Simulation summary

Q: What does hybrid DFT (HSE06) give for ScMnCl5 (space group #15)?
A: The net magnetization is 0.7 μ_B/atom.

Q: What does DFT (r2SCAN) give for MnCr2GeS6 (space group #146) (R3 ordering, 25% unlike pairs)?
A: The net magnetization is 1.1 μ_B/atom.

Task: estimate the DFT (PBEsol) result for MnCoNi2 (space group #47) (+1.5% (001) biaxial strain, out-of-plane dimension fixed).
Answer: net magnetization 0.0 μ_B/atom

Q: What does DFT (PBEsol) give for MgFe2Pd9 (space group I4/mmm) (I4/mmm order with 67% unlike pairs)?
A: The net magnetization is 0.7 μ_B/atom.

Task: estimate the rSCAN result for ZrNbCoSi2 (space group #119).
Answer: net magnetization 0.4 μ_B/atom

Task: estimate the MVS result for NiMn (space group #123).
Answer: net magnetization 0.0 μ_B/atom

Task: estimate the PBEsol+SOC result for Sc5MnPd4 (space group #123) (antiferromagnetic order between adjacent (110) planes).
Answer: net magnetization 0.0 μ_B/atom

Task: estimate the r2SCANh result for CoMn2TaO6 (space group #1).
Answer: net magnetization 0.2 μ_B/atom

Q: What does DFT (LDA) give for TiVCr2N4 (space group #47) (under an applied pressure of 6 GPa)?
A: The net magnetization is 0.5 μ_B/atom.

Q: What does DFT (PBEsol) give for Fe2ZrGe2 (space group #139) (remark: doubtful)?
A: The net magnetization is 0.4 μ_B/atom.

Q: What does DFT (PBEsol) give for FeCoB2 (space group #38) (under biaxial strain of +3% in the (100) plane) (remark: doubtful: a reported test of magnetic order or of stability may not show what is said of it)?
A: The net magnetization is 0.2 μ_B/atom.

Q: What does r2SCAN-L give for Ag2Cr3NbS8 (space group #166) (moments aligned ↑↑↓)?
A: The net magnetization is 0.2 μ_B/atom.

Q: What does OFR2 give for ScTiCo2 (space group #123)?
A: The net magnetization is 0.3 μ_B/atom.

Q: What does DFT (r2SCAN) give for Ni2Co7 (space group Immm)?
A: The net magnetization is 1.6 μ_B/atom.

Q: What does WC give for Mn2CoAl (space group #216) (under biaxial strain of +1.5% in the (110) plane)?
A: The net magnetization is 1.8 μ_B/atom.
In the lab, unstrained Mn2CoAl (inverse Heusler, F-43m) shows a saturation moment per atom of 0.5 μB.

Task: estimate the WC result for SmScSi (space group #139).
Answer: net magnetization 2.0 μ_B/atom

Task: estimate the DFT (r2SCAN) result for BaCoSe2O8 (space group R-3) (spins parallel).
Answer: net magnetization 0.2 μ_B/atom

Task: estimate the SCAN+rVV10 result for Cr6FeNi5 (space group #71).
Answer: net magnetization 1.8 μ_B/atom

Task: estimate the DFT (r2SCAN) result for Sr2CuSb2O8 (space group #12) (lattice parameters set to Sr2CuP2O8 values) (remark: doubtful: two programs disagree under PBEsol).
Answer: net magnetization 0.1 μ_B/atom

Task: estimate the HISS result for PrRhSi (space group #129) (lattice parameters set to PrCoSi values).
Answer: net magnetization 0.8 μ_B/atom

Q: What does SCAN+rVV10 give for MoVTe4 (space group #164)?
A: The net magnetization is 0.2 μ_B/atom.

Task: estimate the hybrid DFT (HSE06) result for MgCoO2 (space group #123) (remark: not the ground state).
Answer: net magnetization 0.8 μ_B/atom

Task: estimate the hybrid DFT (HSE06) result for Mn6SiGeC2 (space group #121) (under biaxial strain of +1% in the (001) plane) (remark: doubtful: it relaxed to a cell whose proportions differ from the given one's by over 8%).
Answer: net magnetization 2.4 μ_B/atom

Task: estimate the PBEsol+SOC result for CoNi2Zn (space group #99).
Answer: net magnetization 0.5 μ_B/atom